[r²SCAN] non-crystalline In–Ga–Zn oxide with [In]:[Ga]:[Zn] = 10:1:1, In atom (bonded to 5 O; 3.48 Å from the defect) at an O vacancy holding one H (charge -1; as H on metal; the missing O was bonded to 4 In; nearest metals In at 1.7 Å, In at 1.9 Å, In at 2.6 Å, In at 2.6 Å and In at 4.0 Å) (remark: not checked against measurements; a learned potential made the glass; it may ionize in a larger cell; metals trap two of the electrons, and in HSE06 such forms are almost never as stable as charge +1; without the cell's charged background, about 0.2 eV higher per unit of positive charge; with the core hole its sign may differ): initial-state ΔBE(In 1s) vs. the In mean in the defect-free film = 0.23 eV, ΔE_B(In 1s, initial state) with respect to the same site in the defect-free cell = 0.02 eV
[r²SCAN] amorphous InGaO_x (In/Ga = 3/1), In atom (bonded to 6 O; 2.62 Å from the defect) at interstitial H (charge -1; as a hydroxyl; nearest metals Ga at 2.3 Å, In at 2.4 Å, Ga at 2.6 Å, In at 2.6 Å and In at 3.4 Å) (remark: not checked against measurements; a learned potential made the glass; it may ionize in a larger cell; metals trap two of the electrons, and in HSE06 such forms are almost never as stable as charge +1; without the cell's charged background, about 0.2 eV higher per unit of positive charge; with the core hole its sign may differ): initial-state ΔBE(In 1s) vs. the In mean in the defect-free film = 0.07 eV, ΔE_B(In 1s, initial state) with respect to the same site in the defect-free cell = 0.20 eV